Calculated properties

Fe1 N6 P3 (space group P$\bar{1}$)
functional: r²SCAN+rVV10
mass density: 3.56 g/cm³
decomposition energy (negative if stable): -23 meV atom⁻¹
cohesive energy: 4.87 eV per atom

S7 Te1 (space group P2$_1$2$_1$2$_1$)
functional: r²SCAN+rVV10
mass density: 2.62 g/cm³
decomposition energy (negative if stable): 34 meV atom⁻¹
cohesive energy: 2.97 eV per atom

MnScTiO5 (space group Cc)
functional: r²SCAN+U
mass density: 4.25 g/cm³
decomposition energy (negative if stable): 57 meV atom⁻¹

Nb11 O52 Tc7 (space group P3)
functional: r2SCAN
mass density: 3.47 g/cm³
decomposition energy (negative if stable): 29 meV atom⁻¹
cohesive energy: 5.92 eV per atom

In2 S3 (space group P6$_1$)
functional: r²SCAN+rVV10
mass density: 4.21 g/cm³
cohesive energy: 3.64 eV per atom
measured: In2 S3 (I41/amd): cohesive energy = 3.45 eV per atom (heats of formation); In2 S3 (β, I41/amd): density = 4.63 g/cm³ (300 K)

FeRuSi (space group Pnma)
functional: PBEsol
mass density: 8.73 g/cm³
decomposition energy (negative if stable): 71 meV atom⁻¹
density of states at the Fermi level: 0.73 per eV per atom

Sc2In2N3 (space group P-4m2)
functional: r2SCAN
mass density: 5.87 g/cm³
decomposition energy (negative if stable): 74 meV atom⁻¹
cohesive energy: 5.09 eV per atom
density of states at the Fermi level: 0.09 per eV per atom

La1 N1 Ni2 O5 (space group I$\bar{4}$2m)
functional: r²SCAN+U
mass density: 4.61 g/cm³
decomposition energy (negative if stable): 210 meV atom⁻¹

Ge5 Pt3 (space group Pm)
functional: r2SCAN
mass density: 11.08 g/cm³
decomposition energy (negative if stable): 35 meV atom⁻¹
cohesive energy: 4.90 eV per atom
density of states at the Fermi level: 0.28 per eV per atom

Cu2AuGe (space group Pmma)
functional: r2SCAN
mass density: 10.46 g/cm³
decomposition energy (negative if stable): 31 meV atom⁻¹

Ga4Ti3O12 (space group P1), no spin
functional: r²SCAN+U
mass density: 4.78 g/cm³

Mg2 N6 Sc1 Ti2 V1 (space group P3m1)
functional: PBEsol
mass density: 4.67 g/cm³
decomposition energy (negative if stable): 32 meV atom⁻¹
density of states at the Fermi level: 0.25 per eV per atom